DFT results

Calculations on TaRuAs [F4̄3m, #216] with HSE06 yield a theoretical minimum vertical band gap of 1.760 eV.

Calculations on TaWCSe₂ [P3m1, #156] with BEEF-vdW yield a density of electronic states g(E) within roughly 0.2 eV on either side of the Fermi level of 0.386 states/eV per atom.

With SevenNet-0 (machine-learned potential), we obtain for palmierite-type Ba₃Nb₂O₈ (-1% biaxial strain parallel to (101̄0)) an E_strain of 1.427 meV per atom and a half-trace of the in-plane stress tensor (compression negative) of -1.268 GPa.

Calculations on VNbP₂ [P3̄m1, #164] with PET-OMat-S (machine-learned potential) (remark: without LO-TO splitting) yield a highest-frequency Γ mode without LO–TO splitting of 431 cm⁻¹.

Calculations on Rb₃NaI₈ [Cm, #8] with r2SCAN yield an average ε_∞ of 4.651 and a static refractive index n(0) averaged over directions of 2.157.

Calculations on TaMo₈ [I4/mmm, #139] ([001]–[100] shear strain: +2.25%) with HSE06 yield a theoretical energy band gap of 0.00 eV.

Calculations on Na4LiI5 [Immm] with HSE06 yield a theoretical energy band gap of 4.70 eV.

With HSE06, we obtain for Nb₂Pd [I4/mcm, #140] an E_form of -0.12 eV per atom.

With MACE-MPA-0 (machine-learned potential), we obtain for Ba₂Sr₂AsSbBr₂ [P2/m, #10] a cell volume per atom of 39.3 A^3/atom.

With PET-OMAD-S (machine-learned potential), we obtain for Al₄PAs₂Sb [I4̄, #82] a minimum optical phonon frequency ω_min at the Γ point (imaginary modes negative) of 86.67 cm⁻¹, a Tr(κ_L)/3 at 300 K of 28.25 W/(m·K), a κ_L perpendicular to c at 300 K of 29.87 W/(m·K), a c-axis phonon thermal conductivity κ_ph at T = 300 K of 25.00 W/(m·K) and a κ_l,avg (300 K, no isotope scattering) of 28.61 W/(m·K).

With WC, we obtain for BaBe₂PAs [I4mm, #107] (remark: doubtful: the gap is so narrow that the bands may be crossed or inverted) a theoretical energy band gap of 0.05 eV.

With PET-OMat-S (machine-learned potential), we obtain for CoCu₅ [Cmmm, #65] (with the lattice vectors of PdCu₅) a minimum optical phonon frequency ω_min at the Γ point (imaginary modes negative) of 133.2 cm⁻¹.